[LAK on r²SCAN geometries] amorphous gallium zinc oxide with an atomic Ga:Zn ratio of 1:1, Zn atom (bonded to 4 O; to 5 O without the defect; 3.01 Å from the defect) at an O vacancy holding two H (charge 0; as two H on metals; the missing O was bonded to 2 Ga and 1 Zn; nearest metals Ga at 1.8 Å, Zn at 2.0 Å, Zn at 3.0 Å, Zn at 3.1 Å and Ga at 3.2 Å) (remark: such values missed their lab check; a learned potential made the glass; includes a lasting rearrangement of the glass): ⁶⁷Zn NMR quadrupolar coupling parameter C_Q = 36.6 MHz
[DFT (r2SCAN)] amorphous gallium zinc oxide with an atomic Ga:Zn ratio of 1:5, Zn atom (bonded to 4 O; 3.34 Å from the defect) at an O vacancy (charge 0; the missing O was bonded to 1 Ga and 3 Zn; nearest metals Ga at 1.5 Å, Zn at 1.6 Å, Zn at 2.7 Å, Zn at 2.8 Å and Zn at 3.1 Å) (remark: such values missed their lab check; a learned potential made the glass): ⁶⁷Zn NMR quadrupolar coupling parameter C_Q = -17.2 MHz, electric field gradient asymmetry parameter = 0.72
[LAK on r²SCAN geometries] amorphous oxide with a metal composition of In:Ga:Zn = 2:1:3, Zn atom (bonded to 5 O; 3.81 Å from the defect) at an O vacancy holding one H (charge +1; as H on metal; the missing O was bonded to 1 In, 1 Ga and 1 Zn; nearest metals Zn at 1.9 Å, In at 2.2 Å, In at 3.0 Å, Zn at 3.1 Å and Zn at 3.1 Å) (remark: such values missed their lab check; a learned potential made the glass; includes a lasting rearrangement of the glass): ⁶⁷Zn NMR quadrupolar coupling parameter C_Q = -11.5 MHz
[LAK on r²SCAN geometries] amorphous gallium zinc oxide with an atomic Ga:Zn ratio of 1:2, Zn atom (bonded to 4 O; 3.30 Å from the defect) at interstitial H (charge -1; as a hydroxyl; nearest metals Ga at 2.4 Å, Ga at 2.5 Å, Zn at 2.8 Å, Ga at 2.8 Å and Zn at 3.3 Å) (remark: such values missed their lab check; a learned potential made the glass; it may ionize in a larger cell; metals trap two of the electrons, and in HSE06 such forms are almost never as stable as charge +1; includes a lasting rearrangement of the glass): ⁶⁷Zn NMR quadrupolar coupling parameter C_Q = 23.6 MHz
[LAK on r²SCAN geometries] amorphous In-Ga-Zn oxide (In:Ga:Zn = 1:3:6), Zn atom (bonded to 4 O; 2.48 Å from the defect) at interstitial H (charge -1; as H on metal; nearest metals Zn at 1.7 Å, Ga at 1.7 Å, Zn at 2.5 Å, Zn at 2.9 Å and Zn at 3.1 Å) (remark: such values missed their lab check; a learned potential made the glass; usually not the lowest form at this charge): ⁶⁷Zn NMR quadrupolar coupling parameter C_Q = 20.0 MHz
[LAK on r²SCAN geometries] amorphous indium zinc oxide with an atomic In:Zn ratio of 1:5, Zn atom (bonded to 4 O; 3.43 Å from the defect) at an O vacancy holding two H (charge +2; as one H on metal and a hydroxyl; the missing O was bonded to 4 Zn; nearest metals Zn at 1.7 Å, Zn at 2.0 Å, Zn at 2.2 Å, Zn at 2.6 Å and In at 3.1 Å) (remark: such values missed their lab check; a learned potential made the glass; includes a lasting rearrangement of the glass): ⁶⁷Zn NMR quadrupolar coupling parameter C_Q = 19.0 MHz
[DFT (r2SCAN)] amorphous indium zinc oxide with an atomic In:Zn ratio of 1:3, Zn atom (bonded to 4 O at 1.95 to 2.02 Å), non-defective cell, melt-quench realization 6 (remark: such values missed their lab check; a learned potential made the glass): ⁶⁷Zn NMR quadrupolar coupling parameter C_Q = 15.1 MHz, electric field gradient asymmetry parameter = 0.37
[DFT (r2SCAN)] amorphous indium zinc oxide with an atomic In:Zn ratio of 1:2, Zn atom (bonded to 4 O at 1.99 to 2.04 Å), non-defective cell, melt-quench realization 3 (remark: such values missed their lab check; a learned potential made the glass): ⁶⁷Zn NMR quadrupolar coupling parameter C_Q = -18.4 MHz, electric field gradient asymmetry parameter = 0.47
[HSE06 on r²SCAN geometries] amorphous indium zinc oxide with an atomic In:Zn ratio of 1:1, Zn atom (bonded to 4 O; 3.07 Å from the defect) at an O vacancy holding one H (charge +1; as H on metal; the missing O was bonded to 1 In and 3 Zn; nearest metals Zn at 2.0 Å, In at 2.2 Å, Zn at 2.3 Å, In at 3.0 Å and Zn at 3.1 Å) (remark: such values missed their lab check; a learned potential made the glass; includes a lasting rearrangement of the glass): ⁶⁷Zn NMR quadrupolar coupling parameter C_Q = -21.2 MHz